{"compound": "regular near-interface C-C bond in SiO2/polar-face 4H-SiC (model 4)", "system": "1.1 Å into the 4H-SiC from interface 1, the Si face, (0001), of 4H-SiC against SiO2, total charge 0, reaction: C-C + H2O → C-OH + H-C", "method": "HSE06 + transition-state theory with a kT/h prefactor", "remark": "one path at one site in one model; not checked against measurements", "log10 of the zero-point-corrected forward rate per second (at 125 °C)": -29.2, "log10 of the zero-point-corrected forward rate per second (at 400 °C)": -11.7, "log10 of the zero-point-corrected reverse rate per second (at 125 °C)": -14.9, "log10 of the zero-point-corrected reverse rate per second (at 400 °C)": -3.3}
{"compound": "Si0.75Ge0.25(110)/SiO2 interface with Si0.75Ge0.25 pseudomorphically strained to Si", "system": "Si dangling bond (backed by three Si, a centre of the Pb family) near the interface, 0.7 Å into the Si0.75Ge0.25 from interface 2, total charge 0, reaction: Si-H + H2O → Si-OH + H2", "method": "HISS + transition-state theory with a kT/h prefactor", "remark": "one path at one site in one model; the bonds that change differ from those named; the reactants have a lower arrangement; not checked against measurements", "log10 of the zero-point-corrected forward rate per second (at 125 °C)": -4.2, "log10 of the zero-point-corrected forward rate per second (at 400 °C)": 3.0}